Calculations on a C atom (in C12H31GaN3; bonded to 2 H, N and C; C-N 1.47 Å, C-C 1.52 Å; one of 4 alike) of reacted Ga(NEt2)3 (turned into C12H31GaN3 (with H from the slab, on O)) on α-cristobalite SiO2 (101) with silanol number α_OH = 4.9 nm⁻² (single silanols) (surface concentration Γ = 0.61 nm⁻²) with PBEsol ΔSCF on r2SCAN+rVV10 geometries (remark: its lab check passed, but had no case like this; other products may be lower) yield a C 1s binding energy (referenced to the vacuum level of the adsorbate-free surface, calibrated to one measured line) of 291.05 eV.